O in 7 µm thick Si doped to 3 × 10¹⁵ cm⁻³ by VASP (PBE, full mesh) => energy of the first level with respect to the valence band maximum (VBM) 0.900 eV, energy distance from the last level up to the conduction band 0.254 eV, log10 of the current density in the dark -19.6 A/cm²
7 µm thick silicon with 3 × 10¹⁵ cm⁻³ background doping and Te–In centers by VASP (PBE, one k-point) => energy of the first level with respect to the valence band maximum (VBM) 0.802 eV, energy distance from the last level up to the conduction band 0.352 eV, log10 of the current density in the dark -19.4 A/cm²
Te–Al in 4 µm of silicon, doped to 1e16 cm⁻³ by VASP (PBE, one k-point) => energy of the first level with respect to the valence band maximum (VBM) 0.834 eV, energy distance from the last level up to the conduction band 0.321 eV, log10 of the current density in the dark -20.0 A/cm²
2 µm thick silicon with 1.2 × 10¹⁵ cm⁻³ background doping and S–Ga centers by VASP (PBE, full mesh) => energy of the first level with respect to the valence band maximum (VBM) 0.791 eV, energy distance from the last level up to the conduction band 0.363 eV, log10 of the current density in the dark -18.3 A/cm²
Te–Ga defect in Si (thickness 12 µm, doping 2e14 cm⁻³) by VASP (PBE, one k-point) => energy of the first level with respect to the valence band maximum (VBM) 0.836 eV, energy distance from the last level up to the conduction band 0.318 eV, log10 of the current density in the dark -19.0 A/cm²